Computed values

Formula, Case, Functional, Remark, Thermodynamic charge-state transition energy (+1/0) measured from the valence band top of amorphous La2O3 [eV]
near-interface oxygen vacancy in a-La2O3/a-SiO2, "in the amorphous SiO2, 1.6 Å away from interface 1", r²SCAN, one site in one model; a metastable level in HSE06; a nearby site is lower; a lower state of another sort isn't counted; the same calculation in HSE06 missed its lab check, 0.05